First-principles data

At the LDA + Kubo-Greenwood on PBEsol geometries level, amorphous Ti36Si54N10 (a-Ti36Si54N10) (melt-and-quench structure, atoms held fixed) (remark: the same calculation in r2SCAN missed its lab check on glasses; glasses richer in Si come out far too low; quenched so fast that a real film may be bonded otherwise; a learned potential made the glass) shows a residual (temperature-independent) part of the resistivity of 179 micro-ohm cm.
At the PBEsol + Kubo-Greenwood level, randomly placed Si vacancies in YSi (Cmcm) (6.2 per 100 lattice sites, or 12% of the Si sites, begun with parallel moments, atoms at rest, averaged over directions, two spin channels in parallel) (remark: spin mixing could raise it; relaxed without spin) shows an electrical resistivity in the T → 0 limit of 137 micro-ohm cm and a ρ_res/c (c = defect concentration) of 22 μΩ cm per % of sites.
At the LDA + Kubo-Greenwood on PBEsol geometries level, randomly distributed substitutional Ru on Al sites in ruthenium aluminide (Pm-3m) (defect concentration 11.8 per 100 sites overall, 24% on the Al sublattice, FM starting configuration, frozen lattice, orientationally averaged, 1/ρ = 1/ρ_↑ + 1/ρ_↓) (remark: spin mixing could raise it) shows an electrical resistivity in the T → 0 limit of 131 micro-ohm cm and a ρ_res/c (c = defect concentration) of 11 μΩ cm per % of sites.
According to r2SCAN + Kubo-Greenwood on PBEsol geometries, randomly distributed substitutional Ta on W sites in tungsten carbide (P-6m2) (6% of W sites, equivalent to 2.9 per 100 total lattice sites, no thermal vibrations, isotropic average) (remark: the extrapolation to zero broadening is over 20% unsure; may be somewhat high, as the method gives the perfect crystal a resistivity too) has an electrical resistivity in the T → 0 limit of 7.9 micro-ohm cm and a ρ_res/c (c = defect concentration) of 2.7 μΩ cm per % of sites.
At the r2SCAN + Kubo-Greenwood on PBEsol geometries level, randomly distributed substitutional Zr on Al sites in Zr3Al (Pm-3m) (23% of Al sites, equivalent to 5.8 per 100 total lattice sites, no thermal vibrations, isotropic average) shows an electrical resistivity in the T → 0 limit of 81.2 micro-ohm cm and a ρ_res/c (c = defect concentration) of 14 μΩ cm per % of sites.